{"compound": "TeAsCl", "space_group": "P3m1", "system": "sheet, 3 layers", "method": "MS0", "remark": "doubtful", "work function [eV]": 3.30}
{"compound": "In3NiPt2La3", "space_group": "P31m, trigonal", "system": "neutral native nickel interstitial, calculated in a cell of 27 atoms", "method": "r2SCAN", "remark": "doubtful: the average over energy may be far from the value at the Fermi level itself, and can even change the other way", "density of states within about 0.4 eV of the Fermi level [states/eV per atom]": 0.613}
{"compound": "Al2Cu3Pt2 (11-20) surface", "space_group": "R3m, rhombohedral", "system": "thickness t = 6.9 Å", "method": "LDA", "remark": "doubtful: it includes the strain energy of another functional's geometry", "surface energy [J/m²]": 2.06}
{"compound": "In6Pd2Rh", "space_group": "P-3m1, trigonal", "method": "PBEsol", "density of states within about 0.2 eV of the Fermi level [states/eV per atom]": 0.431}